formula  symmetry  case  method  remark  calculated band gap [eV]  measured
V4W5  C2/m  (010) surface, 4.3 Å film  PBEsol  -  0.0  -
U3Si  I4/mcm  -  HSE06  -  0.0  band gap 0 eV (metallic, no gap)
Rh2YAs2  P4/nmm, #129  -  r2SCAN  -  0.0  -
(100) AlCuCa surface  Pnma, #62  7.0 Å slab  GAM  -  0.0  -
MgCaS2  Cmcm, #63  -  HSE06  -  4.0  -
Ge2SeTe  Pmc21  -  HSE12  -  1.2  -
Y2LuScO6  P21/c  (010) surface, 5.5 Å film  HSE06  -  4.4  -
MgZn2Al2  I4/mmm  (100) surface, 7.7 Å film  PBEsol  -  0.0  -
(110) Mn2NbHf surface  Fm-3m, #225  6.5 Å slab  HSE06  -  0.0  -
(110) Ni5Ir4 surface  I4/mmm, #139  5.5 Å slab  HSE06  -  0.0  -
GaCuHf4  P4/mcc, #124  -  BEEF-vdW  -  0.0  -
SrRh2Ga2  P4/nmm  (100) surface, 6.5 Å film  HSE06  -  0.0  -
(101) W2La3N6 surface  I4/mmm, #139  7.8 Å slab  PBEsol  -  0.0  -
HfSe2  C2/m, #12  -  r²SCAN+D3(BJ)  -  0.8  HfSe2 (P-3m1): band gap 1.13 eV (n-type)
(010) Al5CuPtSr surface  Imm2, #44  10.9 Å slab  HSE06  -  0.0  -
Sn2Ir2Ti2LiNa  P-4m2, #115  -  PBEsol  -  0.9  -
(101) Cu5Ni4 surface  I4/mmm, #139  9.5 Å slab  r²SCAN+rVV10  -  0.0  -
AlCuSe2  R3m, #160  -  HSE06  doubtful  0.2  AlCuSe2 (chalcopyrite, I-42d): band gap 2.65 eV (110 K, direct)
Zn2BaSb2  P-3m1, #164  -  r²SCAN+D3(BJ)-ATM  -  0.0  -
GaNiPdMn  I-4m2, #119  -  HSE06  -  0.0  -
(10-10) rhombohedral CaC6 surface  -  5.0 Å slab  HSE06  -  0.0  bulk CaC6 (R-3m): band gap 0 eV (a metal, no gap)
(10-10) InAu3Mg4 surface  R-3m, #166  5.4 Å slab  HSE06  -  0.0  -
Ca6PdAu5  Cmmm  -  HISS  -  0.0  -
Y2PdGe  P21/m  (100) surface, 10.8 Å film  HSEsol  -  0.0  -